r²SCAN predicts that the (100) surface of CaCoNiSi2 (space group I-4m2) (3.9 Å film) has a work function of 3.94 eV.
vdW-DF2 gives an Au5 Cu6 Zn1(001) slab (space group Immm) (film 5.9 angstroms in thickness) (remark: doubtful: it includes the strain energy of another functional's geometry) a surface energy of 0.59 J/m2.
HSEsol predicts that a neutral Bi-on-Se antisite in ScBiSe (space group P4/nmm) (24-atom cell) has a density of states within about 0.4 eV of the Fermi level of 0.382 states/eV per atom.
r²SCAN gives Cd substituting for Mg in SrMgAl4 (space group P-3m1) (1 in 9) (remark: doubtful) a substitution energy of 0.47 eV.
MS-PBEl predicts that a Pd2 Sc1 Y1(110) slab (space group P4/mmm) (film 7.1 angstroms in thickness) (remark: doubtful: it includes the strain energy of another functional's geometry) has a surface energy of 1.08 J/m2.
PET-OMat-S (machine-learned potential) gives an Al1 O4 W1(010) slab (space group Cmmm) (film 13.3 angstroms in thickness) a surface energy of 0.73 J/m2.
HSE gives a neutral vacant Si site (3-fold site) in Au2 Si3 Y2 (space group P2₁/m) (28-site supercell, all Δμ = 0 relative to the elemental phases) (remark: doubtful: it includes the strain energy of another functional's geometry) a formation energy of 1.26 eV.
r²SCAN predicts that a F substitutional on C (site 3 of 5) in C5 Hf1 Mo1 Zr3 (space group R3m) (1 in every 15 substituted) has a lattice constant a of 3.284 Å, a lattice constant c of 39.85 Å, a mean distance from the doped site to its 6 nearest neighbours of 2.494 Å and a change in volume per atom of 0.723 %.
r²SCAN predicts that a neutral vacant W site in Ni1 Ti2 W1 (space group P4/mmm) (supercell size: 32 atoms) (remark: doubtful: a label or description may not fit the structure that was computed) has a mean outward shift of the defect site's first shell of neighbours of -0.044 Å.
PET-OMat-S (machine-learned potential) gives a Mn substitutional on Co in Al5 Co1 (space group I4/mcm) (1 in every 4 substituted) a substitution energy of 0.96 eV.
GGA-PBEsol gives As1 I1 Ra2 (space group R3̄m) an electron effective mass of 0.44 m_e.
HSE06+D3(BJ) predicts that Mo2 Re2 S5 Se3 (space group Pm) has a calculated band gap of 0.00 eV.